First-principles data

Within WC, tin substituting for arsenic in AsFe2PSr (space group I4mm, No. 107) (1 in 5) (remark: doubtful: it includes the strain energy of another functional's geometry) is found to have a substitution energy E_sub of 1.66 eV. Within r2SCAN-L, tin substituting for silicon in SiW2 (space group I4/mcm, No. 140) (1 in 8) is found to have a substitution energy E_sub of 4.06 eV. Within OFR2, sulfur substituting for tellurium in Be3Te4Zn (space group P-43m, No. 215) (1 in 32) (remark: doubtful: it includes the strain energy of another functional's geometry) is found to have a substitution energy E_sub of -0.80 eV. Within SevenNet-0 (machine-learned potential), Fe substituting for Al (next to 6 Al and 8 Ru) in Ru2Al3 (space group I4/mmm) (1 in 15) is found to have a substitution energy E_sub of 1.82 eV. Within r²SCAN, Ga substituting for Al (site 3 of 4) in TiNi2Al5 (space group P2/m) (1 in 20) is found to have a substitution energy E_sub of 0.19 eV. Ge substituting for Si in TiNb2Si2 (space group P4/mbm) (1 in 12) was studied in r2SCAN+SOC, where its substitution energy E_sub equals 0.54 eV. Within PBEsol, europium substituting for lanthanum in BaLa2O6Ru (space group R-3, No. 148) (1 in 8) is found to have a substitution energy E_sub of 1.10 eV. Cobalt substituting for ruthenium in In3RuY (space group Pm-3m, No. 221) (1 in 6) was studied in HSE06 (remark: doubtful), where its substitution energy E_sub equals 1.49 eV. Manganese substituting for scandium in AlCuScZn (space group F-43m, No. 216) (1 in 8) was studied in MACE-MPA-0 (machine-learned potential), where its substitution energy E_sub equals 1.74 eV. Cd substituting for Cu in Cu2O3 (space group Fdd2) (1 in 12) was studied in MACE-MPA-0 (machine-learned potential), where its substitution energy E_sub equals -0.18 eV. Within MACE-MPA-0 (machine-learned potential), lithium substituting for magnesium in Mg2Ni9Sc (space group R-3m, No. 166) (1 in 6) is found to have a substitution energy E_sub of 0.57 eV. Iron substituting for copper in Cu2O2Sr (space group I41/amd, No. 141) (1 in 12) was studied in GAM (remark: doubtful: it includes the strain energy of another functional's geometry), where its substitution energy E_sub equals 0.68 eV. Silver substituting for magnesium in LaMgSn (space group P63/mmc, No. 194) (1 in 12) was studied in HSE06 (remark: doubtful: it includes the strain energy of another functional's geometry), where its substitution energy E_sub equals -0.11 eV. Within HSE06, Cr substituting for Sn in L12 Pd3Sn (space group Pm-3m) (1 in 8) (remark: doubtful: it includes the strain energy of another functional's geometry) is found to have a substitution energy E_sub of 1.72 eV. Mg substituting for Sn in Ca3CoIn3Sn2 (space group P-62m) (1 in 6) was studied in r2SCAN+SOC, where its substitution energy E_sub equals 0.98 eV. Within HSE06, B substituting for N (next to 3 Ta and 3 V) in Ta2NbVN4 (space group P-6m2) (1 in 16) (remark: doubtful: it includes the strain energy of another functional's geometry) is found to have a substitution energy E_sub of 2.83 eV.